the reaction Hf(MeCp)2(NH)* → Hf(MeCp)(NH)* + (MeCp)* on Hf/N-terminated HfN(100) was studied in rev-vdW-DF2, where its Hf-C bond length in the transition state (breaking bond) equals 3.11 Å, its magnitude of the imaginary vibrational wavenumber at the saddle point, slab kept rigid equals 73 cm-1, its Bader charge on the adsorbate in the transition state (net) equals -0.97 e and its zero-point vibrational energy correction to the forward reaction barrier equals 0.03 eV.